gaseous Si(NMe2)3(OiPr), name: tris(dimethylamino)(isopropoxy)silane
functional: binary-encounter-Bethe (BEB) theory on Hartree-Fock orbitals with an ωB97M-V threshold
remark: not checked against measurements
ionization rate constant Kiz for Maxwellian electrons at Te = 2 eV: 8.3e-16 m³/s
ionization rate constant Kiz for Maxwellian electrons at Te = 3 eV: 6.1e-15 m³/s
ionization rate constant Kiz for Maxwellian electrons at Te = 5 eV: 4e-14 m³/s
ionization rate constant Kiz for Maxwellian electrons at Te = 10 eV: 2.2e-13 m³/s

gaseous BMe(OMe), name: methoxo(methyl)boron
functional: binary-encounter-Bethe (BEB) theory on Hartree-Fock orbitals with an ωB97M-V threshold
remark: not checked against measurements
ionization rate constant Kiz for Maxwellian electrons at Te = 2 eV: 4.4e-16 m³/s
ionization rate constant Kiz for Maxwellian electrons at Te = 3 eV: 2.4e-15 m³/s
ionization rate constant Kiz for Maxwellian electrons at Te = 5 eV: 1.2e-14 m³/s
ionization rate constant Kiz for Maxwellian electrons at Te = 10 eV: 6.1e-14 m³/s

gaseous HCHO, name: formaldehyde
functional: binary-encounter-Bethe (BEB) theory on Hartree-Fock orbitals with an ωB97M-V threshold
remark: not checked against measurements
ionization rate constant Kiz for Maxwellian electrons at Te = 2 eV: 5.3e-17 m³/s
ionization rate constant Kiz for Maxwellian electrons at Te = 3 eV: 4.9e-16 m³/s
ionization rate constant Kiz for Maxwellian electrons at Te = 5 eV: 3.6e-15 m³/s
ionization rate constant Kiz for Maxwellian electrons at Te = 10 eV: 2.1e-14 m³/s

gaseous SbO(OH)2, name: dihydroxooxoantimony
functional: binary-encounter-Bethe (BEB) theory on Hartree-Fock orbitals with an ωB97M-V threshold
remark: not checked against measurements
ionization rate constant Kiz for Maxwellian electrons at Te = 2 eV: 1.1e-16 m³/s
ionization rate constant Kiz for Maxwellian electrons at Te = 3 eV: 1e-15 m³/s
ionization rate constant Kiz for Maxwellian electrons at Te = 5 eV: 7.9e-15 m³/s
ionization rate constant Kiz for Maxwellian electrons at Te = 10 eV: 4.7e-14 m³/s

gaseous Zr(CF3)Cl3, name: trichloro(trifluoromethyl)zirconium
functional: binary-encounter-Bethe (BEB) theory on Hartree-Fock orbitals with an ωB97M-V threshold
remark: not checked against measurements; Hartree-Fock's electronic state may differ from DFT's
ionization rate constant Kiz for Maxwellian electrons at Te = 2 eV: 1.2e-16 m³/s
ionization rate constant Kiz for Maxwellian electrons at Te = 3 eV: 1.5e-15 m³/s
ionization rate constant Kiz for Maxwellian electrons at Te = 5 eV: 1.4e-14 m³/s
ionization rate constant Kiz for Maxwellian electrons at Te = 10 eV: 8.8e-14 m³/s

gaseous SiMe3(OEt), name: ethoxytrimethylsilane
functional: binary-encounter-Bethe (BEB) theory on Hartree-Fock orbitals with an ωB97M-V threshold
remark: not checked against measurements
ionization rate constant Kiz for Maxwellian electrons at Te = 2 eV: 2.7e-16 m³/s
ionization rate constant Kiz for Maxwellian electrons at Te = 3 eV: 2.6e-15 m³/s
ionization rate constant Kiz for Maxwellian electrons at Te = 5 eV: 1.9e-14 m³/s
ionization rate constant Kiz for Maxwellian electrons at Te = 10 eV: 1.1e-13 m³/s

gaseous Ir(C4H6), name: (butadiene)iridium
functional: binary-encounter-Bethe (BEB) theory on Hartree-Fock orbitals with an ωB97M-V threshold
remark: not checked against measurements; Hartree-Fock's electronic state may differ from DFT's
ionization rate constant Kiz for Maxwellian electrons at Te = 2 eV: 1.3e-15 m³/s
ionization rate constant Kiz for Maxwellian electrons at Te = 3 eV: 6.5e-15 m³/s
ionization rate constant Kiz for Maxwellian electrons at Te = 5 eV: 3.1e-14 m³/s
ionization rate constant Kiz for Maxwellian electrons at Te = 10 eV: 1.3e-13 m³/s

gaseous GeCl(OEt), name: chloro(ethoxo)germanium
functional: binary-encounter-Bethe (BEB) theory on Hartree-Fock orbitals with an ωB97M-V threshold
remark: not checked against measurements
ionization rate constant Kiz for Maxwellian electrons at Te = 2 eV: 2.4e-16 m³/s
ionization rate constant Kiz for Maxwellian electrons at Te = 3 eV: 2.2e-15 m³/s
ionization rate constant Kiz for Maxwellian electrons at Te = 5 eV: 1.6e-14 m³/s
ionization rate constant Kiz for Maxwellian electrons at Te = 10 eV: 8.6e-14 m³/s

gaseous SiCl(NMe2), name: chloro(dimethylamido)silicon
functional: binary-encounter-Bethe (BEB) theory on Hartree-Fock orbitals with an ωB97M-V threshold
remark: not checked against measurements
ionization rate constant Kiz for Maxwellian electrons at Te = 2 eV: 4.3e-16 m³/s
ionization rate constant Kiz for Maxwellian electrons at Te = 3 eV: 3.2e-15 m³/s
ionization rate constant Kiz for Maxwellian electrons at Te = 5 eV: 2e-14 m³/s
ionization rate constant Kiz for Maxwellian electrons at Te = 10 eV: 9.9e-14 m³/s

gaseous P(SiH3), name: (silyl)phosphorus
functional: binary-encounter-Bethe (BEB) theory on Hartree-Fock orbitals with an ωB97M-V threshold
remark: not checked against measurements
ionization rate constant Kiz for Maxwellian electrons at Te = 2 eV: 4.2e-16 m³/s
ionization rate constant Kiz for Maxwellian electrons at Te = 3 eV: 3e-15 m³/s
ionization rate constant Kiz for Maxwellian electrons at Te = 5 eV: 1.7e-14 m³/s
ionization rate constant Kiz for Maxwellian electrons at Te = 10 eV: 7.4e-14 m³/s

gaseous [Cu(iPr-amd)]2, name: (N,N'-diisopropylacetamidinato)copper dimer
functional: binary-encounter-Bethe (BEB) theory on Hartree-Fock orbitals with an ωB97M-V threshold
remark: not checked against measurements; its ionization threshold is unsure; Hartree-Fock's electronic state may differ from DFT's
ionization rate constant Kiz for Maxwellian electrons at Te = 2 eV: 1.5e-15 m³/s
ionization rate constant Kiz for Maxwellian electrons at Te = 3 eV: 9.7e-15 m³/s
ionization rate constant Kiz for Maxwellian electrons at Te = 5 eV: 6e-14 m³/s
ionization rate constant Kiz for Maxwellian electrons at Te = 10 eV: 3.2e-13 m³/s

gaseous PtHMe3, name: hydridotrimethylplatinum
functional: binary-encounter-Bethe (BEB) theory on Hartree-Fock orbitals with an ωB97M-V threshold
remark: not checked against measurements; Hartree-Fock's electronic state may differ from DFT's
ionization rate constant Kiz for Maxwellian electrons at Te = 2 eV: 4.9e-16 m³/s
ionization rate constant Kiz for Maxwellian electrons at Te = 3 eV: 3.4e-15 m³/s
ionization rate constant Kiz for Maxwellian electrons at Te = 5 eV: 2.1e-14 m³/s
ionization rate constant Kiz for Maxwellian electrons at Te = 10 eV: 1.1e-13 m³/s